Calculated properties

With r2SCAN+rVV10, we obtain for intermetallic SrSn2Bi2 (P21/m) a plasma energy ħω_p of 3.09 eV, a r.m.s. Fermi speed of 5.46 ×10⁵ m/s, an electrical resistivity times electron MFP of 30.4 ×10⁻¹⁶ Ω m², a min. plasma freq. of 2.32 eV, a max. plasma freq. of 3.80 eV and a resistivity–mean free path product along the best axis of 21.9 ×10⁻¹⁶ Ω m².